Calculated properties

Experiment gives Lu2O3 (Ia-3) a band gap of 5.8 eV (cubic). We ran hybrid DFT (HSE06) on cubic Lu₂O₃ and found that its theoretical direct gap E_g^dir is 5.36 eV.

We ran hybrid DFT (HSE06) on InSbO4 (space group P21/c) and found that its theoretical direct gap E_g^dir is 2.74 eV.

We ran r2SCANh on Cs2AuCdAlSiP4 (space group P2) and found that its theoretical direct gap E_g^dir is 2.16 eV and its D_calc is 4.46 g/cm³.

We ran r2SCANh on YBO₃ (space group R3̄c, rhombohedral) and found that its theoretical direct gap E_g^dir is 6.78 eV, its D_calc is 4.15 g/cm³ and its energy relative to the most stable decomposition products is 35 meV per atom.